Computed values

Task: estimate the PBEsol ΔSCF on r2SCAN+rVV10 geometries result for a surface Ti atom (bonded to 5 N, and to Cl of the adsorbate; 0.1 Å below the adsorbate-free surface's top heavy atom; one of 2 alike) beside the adsorbed product of the step BCl3 → BCl2* + Cl* on clean TiN(100) surface (at a coverage of 0.86/nm²) (remark: its lab check passed, but had no case like this; its calibration, in a metal, may not carry over; the product may have lower forms).
Answer: Ti 2p3/2 core-level binding energy (CLBE, Fermi-level reference, aligned to one measured peak) 454.80 eV

Task: estimate the PBEsol ΔSCF on r2SCAN+rVV10 geometries result for a surface Ti atom (bonded to 8 Si, and to Cl and Mo of the adsorbate; level with the adsorbate-free surface's top heavy atom; one of 2 alike) beside reacted MoCl5 (split into Cl3Mo (on Si and Ti) and 2 × Cl (on Ti)) on bare, unpassivated (001) surface of the C54 polymorph of TiSi$_{2}$ (at a coverage of 0.64/nm²) (remark: its lab check passed, but had no case like this; the thin slab distorts; the surface is metastable, as it has a lower form; may be in another magnetic state; its calibration, in a metal, may not carry over; other products may be lower).
Answer: Ti 2p3/2 core-level binding energy (CLBE, Fermi-level reference, aligned to one measured peak) 453.94 eV

Q: What does PBEsol ΔSCF on r2SCAN+rVV10 geometries give for a surface Ti atom (bonded to 5 O, and to N of the adsorbate; 0.7 Å below the adsorbate-free surface's top heavy atom; one of 2 alike) beside intact adsorbed SiMe2(NMe2)2 on clean anatase-TiO$_{2}$(101) slab (at a coverage of 0.86/nm²) (remark: its lab check passed, but had no case like this; its calibration, in a metal, may not carry over; less sure, as electrons probably drifted into a level that the hole pulls down; less sure for a transition metal in a compound)?
A: The binding energy E$_{b}$ of the titanium 2p3/2 level with respect to the vacuum level of the surface without adsorbates (calibrated to one measured line) is 462.88 eV.